{"formula": "CH₃CCCCH₃* + O* → CH₃CCCCH₂* + OH* on Mo(110)", "xc": "r2SCAN+rVV10//rev-vdW-DF2", "remark": "the same calculation in rev-vdW-DF2 missed its lab check", "E_act vs. separately adsorbed reactants [eV]": 1.49}
{"formula": "Si₂H₆* + F* → SiH₃SiH₂* + HF* over Ir(111) at an F precoverage of 11.6 per nm²", "case": "1.03 nm² cell", "xc": "rev-vdW-DF2", "remark": "this method missed its lab check on clean surfaces' barriers; a pose with a barely broken bond is lower; an adsorbate has partly split; an adsorbed state may be short-lived; it may split as it lands; only an estimate, as no saddle converged", "E_act vs. separately adsorbed reactants [eV]": 0.47}
{"formula": "CH₃N(CH)CH₃* + O* → CH₃N(C)CH₃* + OH* on Ru(0001)", "xc": "optB88-vdW//rev-vdW-DF2", "remark": "the same calculation in rev-vdW-DF2 missed its lab check", "E_act vs. separately adsorbed reactants [eV]": 1.34}
{"formula": "reaction Al(CH3CH(CH2)CH3)* + H* → Al* + CH3CH(CH3)CH3* on Al-terminated Al3Ta(110)", "xc": "rev-vdW-DF2", "remark": "this method missed its lab check; a lower minimum lies just before the saddle", "E_act vs. separately adsorbed reactants [eV]": 1.28}
{"formula": "the reaction Al(CH3CH(CH2)CH3)2* + RhCl3* → Al(CH3CH(CH2)CH3)2Cl* + RhCl2* on Al/Rh-terminated RhAl(110)", "xc": "r2SCAN+rVV10//rev-vdW-DF2", "remark": "the same calculation in rev-vdW-DF2 missed its lab check", "E_act vs. separately adsorbed reactants [eV]": 0.88}
{"formula": "reaction Ir(acac)2* + H* → Ir(acac)* + Hacac* on Al/Ir-terminated IrAl(110)", "case": "Hacac: acetylacetone (enol), acac: acetylacetonate", "xc": "RPBE//rev-vdW-DF2", "remark": "the barrier may be far too high, as the path may not begin at the reactant's lowest pose; DFT didn't follow the whole path", "E_act vs. separately adsorbed reactants [eV]": 2.20}
{"formula": "CH₃CHCH₂* + O* → CH₂CHCH₂* + OH* on Cu(111)", "xc": "r2SCAN+rVV10//rev-vdW-DF2", "remark": "the same calculation in rev-vdW-DF2 missed its lab check; a lower minimum lies just before the saddle", "E_act vs. separately adsorbed reactants [eV]": 0.49}
{"formula": "step in which adsorbed Al(CH₃)₃Cl and adsorbed CoCl react to give adsorbed Al(CH₃)₂Cl and adsorbed Co(CH₃)Cl on Al/Co-terminated CoAl(110)", "xc": "rev-vdW-DF2", "remark": "this method missed its lab check; the program warned about an electronic state; the path may rise further; only an estimate, as no saddle converged", "E_act vs. separately adsorbed reactants [eV]": 0.77}
{"formula": "surface reaction TiBr₂* + H* → TiBr* + HBr* on the Al-terminated Al₃Ti(110) surface", "xc": "r2SCAN+rVV10//rev-vdW-DF2", "remark": "the same calculation in rev-vdW-DF2 missed its lab check", "E_act vs. separately adsorbed reactants [eV]": 2.14}
{"formula": "CH₂CH* + O* → C₂H₂* + OH* on W(110)", "xc": "r2SCAN+rVV10//rev-vdW-DF2", "remark": "the same calculation in rev-vdW-DF2 missed its lab check; a lower path, on which other bonds change too, may exist", "E_act vs. separately adsorbed reactants [eV]": 1.48}
{"formula": "NH₃ + Cl → NH₂ + HCl reaction with all species adsorbed on Al/Ni-terminated NiAl(110)", "xc": "RPBE//rev-vdW-DF2", "E_act vs. separately adsorbed reactants [eV]": 1.43}
{"formula": "NH₃ + I → NH₂ + HI reaction with all species adsorbed on N/Ti-terminated TiN(100)", "xc": "optB88-vdW//rev-vdW-DF2", "remark": "the same calculation in rev-vdW-DF2 missed its lab check; a lower minimum lies just before the saddle", "E_act vs. separately adsorbed reactants [eV]": 1.99}
{"formula": "CCHCHC* + O* → CCHCC* + OH* on Rh(211)", "xc": "rev-vdW-DF2", "remark": "this method missed its lab check; the barrier may be too low, as DFT didn't follow the whole path", "E_act vs. separately adsorbed reactants [eV]": 1.62}
{"formula": "reaction Al(C2H5)* + H* → Al* + C2H6* on Al-terminated θ-CuAl2(001)", "xc": "RPBE//rev-vdW-DF2", "remark": "a lower minimum lies just before the saddle", "E_act vs. separately adsorbed reactants [eV]": 1.34}
{"formula": "the reaction Ta(NH)F2* + H* → Ta(NH)F* + HF* on N-terminated ε-TaN(10-11)", "xc": "optB88-vdW//rev-vdW-DF2", "remark": "the same calculation in rev-vdW-DF2 missed its lab check; freeing the products takes more than this barrier; only an estimate, as no saddle converged; a reactant or product has no intact minimum", "E_act vs. separately adsorbed reactants [eV]": 2.99}
{"formula": "step in which adsorbed ScBr₃ and adsorbed AlI₂ react to give adsorbed AlBrI₂ and adsorbed ScBr₂ on Al/Sc-terminated Al₃Sc(111)", "xc": "optB88-vdW//rev-vdW-DF2", "remark": "the same calculation in rev-vdW-DF2 missed its lab check; the barrier may be too low, as DFT didn't follow the whole path; the top lies below the separated reactants or products", "E_act vs. separately adsorbed reactants [eV]": 0.52}